First-principles data

Calculations on the aqueous cleavage of the Ge-O bond of Ge(GeH3)2(OH)-OGeH3 (a cluster model of germanium's native oxide) by HCl (3 further explicit waters, etchant at 1 mol/L, its parts already together, associative path) with ωB97M-V/C-PCM//B3LYP-D4 (remark: this method missed its lab check; in ωB97M-V/SMD it lies below a neighboring minimum, so is no barrier from that side) yield a Gibbs energy of the second transition state relative to the separated reactants (Ge-O breaks, 25 °C) of 3.5 kJ/mol. With ωB97M-V/SMD//B3LYP-D4, we obtain for the aqueous cleavage of the Si-O bond of Si(OH)3-OB(OH)3⁻ (a cluster model of borosilicate glass) by F⁻ with NH4⁺ (3 further explicit waters, etchant at 1 mol/L, its parts already together, associative path) (remark: this method missed its lab check; in ωB97M-V/SMD it lies below a neighboring minimum, so is no barrier from that side) a Gibbs energy of the second transition state relative to the separated reactants (H transfer, 25 °C) of 34.9 kJ/mol. Calculations on aqueous-phase scission of the tin–oxygen bond in Sn(OH)3-OSn(OH)3 (a molecular model for SnO2) by the H2PO4⁻ ion (3 added explicit waters, c(etchant) = 1 mol/L, via initial addition of the new group to the metal) with ωB97M-V/C-PCM//B3LYP-D4 (remark: this method missed its lab check; no saddle was found, so a constrained structure stands in for it; includes the metal's uptake of water; the metal may hold too few waters; forms with a further bridge, which can be much lower, were left out) yield a Gibbs energy of the second transition state relative to the separated reactants (Sn-O breaks, 25 °C) of -99.0 kJ/mol. Calculations on cleavage of the B–N bond between B(NH2)2 and NHB(NH2)2 by HF2⁻ (aq), cluster model of BN (1 M etchant, 3 more waters treated explicitly, associative channel) with ωB97M-V/C-PCM//B3LYP-D4 (remark: this method missed its lab check; in ωB97M-V/SMD it lies below a neighboring minimum, so is no barrier from that side) yield a Gibbs energy of the second transition state relative to the separated reactants (H transfer, 25 °C) of 66.7 kJ/mol and a Gibbs energy of the third transition state relative to the separated reactants (H transfer, 25 °C) of 69.4 kJ/mol. With r2SCAN-D4/SMD//B3LYP-D4, we obtain for Ge–Ge bond rupture on H₂O attack in aqueous medium (germanium represented by the cluster Ge(GeH3)(OH)2–GeH3) (pure water, 2 explicit water molecules added, direct reaction, no adduct formed) (remark: this method missed its lab check; in ωB97M-V/SMD it lies below a neighboring minimum, so is no barrier from that side) a Gibbs energy of the second transition state relative to the separated reactants (H transfer, 25 °C) of 107.0 kJ/mol. Calculations on the Si–H bond of the cluster SiH(NH2)2–H (hydrogen-rich nitride/polysilazane model) oxidized by aqueous H2O2 (with 3 extra water molecules treated explicitly, 1 mol L⁻¹ etchant, oxidation via a multistep mechanism) with r2SCAN-D4/SMD//B3LYP-D4 (remark: this method missed its lab check; in ωB97M-V/SMD it lies below a neighboring minimum, so is no barrier from that side) yield a Gibbs energy of the second transition state relative to the separated reactants (2 H transfers, 25 °C) of 23.9 kJ/mol. With ωB97M-V/C-PCM//B3LYP-D4, we obtain for aqueous-phase scission of the germanium–silicon bond in GeH2F-SiH3 (a molecular model for SiGe) by the OH⁻ ion (1 M etchant, 3 more waters treated explicitly, associative channel) (remark: this method missed its lab check; no saddle was found, so a constrained structure stands in for it) a Gibbs energy of the second transition state relative to the separated reactants (Ge-Si breaks, 25 °C) of 75.2 kJ/mol and a Gibbs energy of the third transition state relative to the separated reactants (Ge-O forms, 25 °C) of 74.3 kJ/mol. With ωB97M-V/SMD//B3LYP-D4, we obtain for the reaction of the ZrO2 model cluster Zr(OH)3-OZr(OH)3 with two molecules of HF in water that breaks the Zr–O bond (extra explicit H2O: 3, etchant: 1 mol/L, preassociated, pathway: metal binds incoming ligand first) (remark: this method missed its lab check; the vibrations don't confirm a saddle; includes the metal's uptake of water; the metal may hold too few waters; forms with a further bridge, which can be much lower, were left out) a Gibbs energy of the second transition state relative to the separated reactants (H transfer, 25 °C) of -114.1 kJ/mol. Calculations on the aqueous cleavage of the Ta-O bond of TaO(OH)2-OTaO(OH)2 (a cluster model of Ta2O5) by HF2⁻ with NH4⁺ (3 further explicit waters, etchant at 1 mol/L, its parts already together, a path on which the metal first binds the new group) with ωB97M-V/SMD//B3LYP-D4 (remark: this method missed its lab check; the vibrations don't confirm a saddle; includes the metal's uptake of water; the metal may hold too few waters; forms with a further bridge, which can be much lower, were left out) yield a Gibbs energy of the second transition state relative to the separated reactants (Ta-F forms, 25 °C) of -102.8 kJ/mol. Calculations on the aqueous cleavage of the Si-O bond of Si(OH)2F-OSi(OH)3 (a cluster model of SiO2) by water (6 further explicit waters, in pure water, associative path) with ωB97M-V/C-PCM//B3LYP-D4 (remark: this method missed its lab check; in ωB97M-V/SMD it lies below a neighboring minimum, so is no barrier from that side) yield a Gibbs energy of the second transition state relative to the separated reactants (H transfer, 25 °C) of 33.3 kJ/mol and a Gibbs energy of the fourth transition state relative to the separated reactants (Si-O breaks, 25 °C) of 35.4 kJ/mol. With ωB97M-V/SMD//B3LYP-D4, we obtain for the Si–Si oxidation reaction between the ClO⁻ anion and the SiHF2–SiH3 molecular cluster model of silicon in water (with 3 extra water molecules treated explicitly, 1 mol L⁻¹ etchant, oxidation via a multistep mechanism) (remark: this method missed its lab check; no saddle was found, so a constrained structure stands in for it) a Gibbs energy of the second transition state relative to the separated reactants (Si-O forms and Si-O breaks, 25 °C) of 32.8 kJ/mol. Calculations on Si–C bond scission in Si(OH)3-CH3, a molecular model of low-k organosilicate glass, via acidic hydrolysis with H3O⁺ in water (dissociative route in 1 M etchant with 4 extra explicit solvent waters) with ωB97M-V/C-PCM//B3LYP-D4 (remark: this method missed its lab check; in ωB97M-V/SMD it lies below a neighboring minimum, so is no barrier from that side; probably too high, as the hydronium must stay beside the bond) yield a Gibbs energy of the second transition state relative to the separated reactants (H transfer, 25 °C) of 119.8 kJ/mol. With LC-ωPBE-D3(BJ)/SMD//B3LYP-D4, we obtain for Ge–Ge bond scission by HF2⁻ in water for the germanium model cluster Ge(GeH3)(OH)2–GeH3 (no extra explicit waters, [etchant] = 1 mol/L, by an associative mechanism) (remark: this method missed its lab check; the vibrations don't confirm a saddle; with so few waters the separated reactants lie too high, so the etchant seems too reactive) a Gibbs energy of the second transition state relative to the separated reactants (Ge-Ge breaks, 25 °C) of 120.6 kJ/mol. Calculations on the HO2⁻-mediated cleavage of the Si-N bond of the silicon nitride cluster model Si(NH2)2(OH)-N(SiH3)2 in water, the O-O bond of HO2⁻ staying intact (1 M etchant, 3 more waters treated explicitly, associative channel) with r2SCAN-D4/SMD//B3LYP-D4 (remark: this method missed its lab check; in ωB97M-V/SMD it lies below a neighboring minimum, so is no barrier from that side) yield a Gibbs energy of the second transition state relative to the separated reactants (H transfer, 25 °C) of 31.7 kJ/mol. Calculations on HF2⁻-mediated aqueous-phase cleavage of the Si-O bond at Si(OH)2-O in the ring Si(OH)2O(SiH2O)4, standing for SiO2 (1 M etchant, 3 more waters treated explicitly, associative channel) with PBE0-D3(BJ)/SMD//B3LYP-D4 (remark: this method missed its lab check; no saddle was found, so a constrained structure stands in for it) yield a Gibbs energy of the second transition state relative to the separated reactants (Si-O breaks and H transfer, 25 °C) of 45.4 kJ/mol. With ωB97M-V/SMD//B3LYP-D4, we obtain for aqueous-phase scission of the silicon–oxygen bond in Si(OH)2F-OSiH3 (a molecular model for SiO2) by the HF2⁻ ion (1 M etchant, 6 more waters treated explicitly, associative channel) (remark: this method missed its lab check; in ωB97M-V/SMD it lies below a neighboring minimum, so is no barrier from that side) a Gibbs energy of the second transition state relative to the separated reactants (H transfer, 25 °C) of 26.5 kJ/mol. With PBE0-D3(BJ)/SMD//B3LYP-D4, we obtain for Ge-O bond breaking by HCl(aq) in SiGe modeled as a GeH(SiH3)2-OH cluster (3 additional explicit water molecules, 1 M preassociated etchant, associative pathway) (remark: this method missed its lab check; no saddle was found, so a constrained structure stands in for it) a Gibbs energy of the second transition state relative to the separated reactants (Ge-O breaks, 25 °C) of -4.4 kJ/mol. Calculations on aqueous H2O2 oxidation, with NH3 participating, of the Ge–Si bond in a cluster mimicking SiGe (Ge(OH)3-SiH3) (3 more explicit waters, c(etchant) = 1 mol/L, etchant preassembled, oxidation in multiple steps) with ωB97M-V/C-PCM//B3LYP-D4 (remark: this method missed its lab check; no saddle was found, so a constrained structure stands in for it) yield a Gibbs energy of the second transition state relative to the separated reactants (Ge-Si breaks, 25 °C) of 23.6 kJ/mol. With r2SCAN-D4/SMD//B3LYP-D4, we obtain for the aqueous cleavage of the Ge-O bond of Ge(OGeH3)2(OH)-OGeH3 (a cluster model of GeO2) by acid hydrolysis with H3O⁺ (3 further explicit waters, etchant at 1 mol/L, associative path) (remark: this method missed its lab check; in ωB97M-V/SMD it lies below a neighboring minimum, so is no barrier from that side; probably too high, as the hydronium must stay beside the bond) a Gibbs energy of the second transition state relative to the separated reactants (H transfer, 25 °C) of 38.3 kJ/mol. With LC-ωPBE-D3(BJ)/SMD//B3LYP-D4, we obtain for the aqueous cleavage of the Si-F bond of Si(OH)3-F by acid hydrolysis with H3O⁺ (6 further explicit waters, etchant at 1 mol/L, associative path) (remark: this method missed its lab check; in ωB97M-V/SMD it lies below a neighboring minimum, so is no barrier from that side; probably too high, as the hydronium must stay beside the bond) a Gibbs energy of the second transition state relative to the separated reactants (H transfer, 25 °C) of 50.0 kJ/mol. Calculations on Si-H scission in SiH2(CH3)-H, a cluster model of hydrogen-rich SiC or SiCO, by HF2⁻ in water (1 M etchant, 3 more waters treated explicitly, associative channel) with LC-ωPBE-D3(BJ)/SMD//B3LYP-D4 (remark: this method missed its lab check; in ωB97M-V/SMD it lies below a neighboring minimum, so is no barrier from that side) yield a Gibbs energy of the second transition state relative to the separated reactants (Si-H breaks and H transfer, 25 °C) of 78.9 kJ/mol. With ωB97M-V/SMD//B3LYP-D4, we obtain for Ge-Si bond oxidation in an aqueous medium with H2O2 as the oxidizing agent (SiGe represented by a Ge(SiH3)(OH)F-SiH3 cluster) (with 3 extra water molecules treated explicitly, 1 mol L⁻¹ etchant, oxidation via a multistep mechanism) (remark: this method missed its lab check; in ωB97M-V/SMD it lies below a neighboring minimum, so is no barrier from that side) a Gibbs energy of the second transition state relative to the separated reactants (Ge-Si breaks and 2 H transfers, 25 °C) of 62.0 kJ/mol. With LC-ωPBE-D3(BJ)/SMD//B3LYP-D4, we obtain for the oxidation of the Si-Si linkage in SiF3-SiH2OH (a molecular model of silicon) in aqueous media with H2O2 as the oxidant (with 3 extra water molecules treated explicitly, 1 mol L⁻¹ etchant, oxidation via a multistep mechanism) (remark: this method missed its lab check; in ωB97M-V/SMD it lies below a neighboring minimum, so is no barrier from that side) a Gibbs energy of the second transition state relative to the separated reactants (H transfer, 25 °C) of 20.1 kJ/mol. Calculations on the wet-etch step in which aqueous F⁻ breaks the Sn-O bond of the SnO2 cluster model SnF3-OSn(OH)3 (3 added explicit waters, c(etchant) = 1 mol/L, via initial addition of the new group to the metal) with LC-ωPBE-D3(BJ)/SMD//B3LYP-D4 (remark: this method missed its lab check; no saddle was found, so a constrained structure stands in for it; includes the metal's uptake of water; the metal may hold too few waters; forms with a further bridge, which can be much lower, were left out) yield a Gibbs energy of the second transition state relative to the separated reactants (Sn-O breaks, 25 °C) of -113.2 kJ/mol. Calculations on the aqueous cleavage of the Si-Ge bond of Si(SiH3)2(OH)-GeH3 (a cluster model of SiGe) by OH⁻ (3 further explicit waters, etchant at 1 mol/L, associative path) with ωB97M-V/SMD//B3LYP-D4 (remark: this method missed its lab check; no saddle was found, so a constrained structure stands in for it) yield a Gibbs energy of the second transition state relative to the separated reactants (Si-Ge breaks, 25 °C) of -0.1 kJ/mol. Calculations on the aqueous cleavage of the Si-Ge bond of Si(GeH3)3-GeH3 (a cluster model of SiGe) by NH2O⁻ (3 further explicit waters, etchant at 1 mol/L, associative path) with ωB97M-V/C-PCM//B3LYP-D4 (remark: this method missed its lab check; no saddle was found, so a constrained structure stands in for it) yield a Gibbs energy of the second transition state relative to the separated reactants (Si-Ge breaks, 25 °C) of 33.8 kJ/mol. With LC-ωPBE-D3(BJ)/SMD//B3LYP-D4, we obtain for the aqueous cleavage of the Ga-As bond of Ga(OH)2(H2O)-AsH2 (a cluster model of GaAs) by water (no further explicit waters, etchant at 1 mol/L, hydrolysis) (remark: this method missed its lab check; includes the metal's uptake of water; the metal may hold too few waters) a Gibbs energy of the second transition state relative to the separated reactants (Ga-As breaks, 25 °C) of 28.5 kJ/mol. With ωB97M-V/SMD//B3LYP-D4, we obtain for Si-C oxidation in Si(OH)F2-CH3 (carbon-doped oxide low-k cluster model) by H2O2 with F⁻, aqueous (3 more explicit waters, c(etchant) = 1 mol/L, etchant preassembled, oxidation in multiple steps) (remark: this method missed its lab check; probably too high, as this functional overestimates saddles with a long O-O bond) a Gibbs energy of the second transition state relative to the separated reactants (C-O forms, Si-C breaks, O-O breaks and H transfer, 25 °C) of 129.5 kJ/mol. With r2SCAN-D4/SMD//B3LYP-D4, we obtain for aq. HO2⁻ oxidation of Ge(OH)2F-SiH3 (Ge-Si bond, cluster model for SiGe) (with 3 extra water molecules treated explicitly, 1 mol L⁻¹ etchant, oxidation via a multistep mechanism) (remark: this method missed its lab check) a Gibbs energy of the second transition state relative to the separated reactants (Si-O forms and Ge-O breaks, 25 °C) of 7.0 kJ/mol, a Gibbs energy of the second intermediate relative to the separated reactants (with the bond whole, 25 °C) of -17.0 kJ/mol and a Gibbs energy of the third transition state relative to the separated reactants (Ge-O forms, Ge-Si breaks, O-O breaks and H transfer, 25 °C) of -27.5 kJ/mol. With ωB97M-V/C-PCM//B3LYP-D4, we obtain for Si–N bond scission in aqueous Si(OH)3-N(CH3)SiH3, a molecular model of SiCN, by H2O with the aid of H3PO4 (1 M etchant, 3 more waters treated explicitly, associative channel) (remark: this method missed its lab check; in ωB97M-V/SMD it lies below a neighboring minimum, so is no barrier from that side) a Gibbs energy of the second transition state relative to the separated reactants (H transfer, 25 °C) of 11.6 kJ/mol and a Gibbs energy of the third transition state relative to the separated reactants (Si-N breaks, 25 °C) of 14.6 kJ/mol. Calculations on the breaking of the Ti-O bond by H3PO4(aq) in titanium silicate modeled as the cluster Ti(OSiH3)2(OH)-OSiH3 (3 added explicit waters, c(etchant) = 1 mol/L, via initial addition of the new group to the metal) with r2SCAN-D4/SMD//B3LYP-D4 (remark: this method missed its lab check; in ωB97M-V/SMD it lies below a neighboring minimum, so is no barrier from that side; includes the metal's uptake of water; the metal may hold too few waters; forms with a further bridge, which can be much lower, were left out) yield a Gibbs energy of the second transition state relative to the separated reactants (H transfer, 25 °C) of -18.9 kJ/mol. Calculations on the aqueous oxidation of the Zn-Se bond of Zn(OH)(H2O)2-SeH (a cluster model of ZnSe) by Br2 (3 further explicit waters, etchant at 1 mol/L, multistep oxidation) with LC-ωPBE-D3(BJ)/SMD//B3LYP-D4 (remark: this method missed its lab check; in ωB97M-V/SMD it lies below a neighboring minimum, so is no barrier from that side; includes the metal's uptake of water; the metal may hold too few waters) yield a Gibbs energy of the second transition state relative to the separated reactants (Zn-Se breaks and Br-Br breaks, 25 °C) of -47.8 kJ/mol.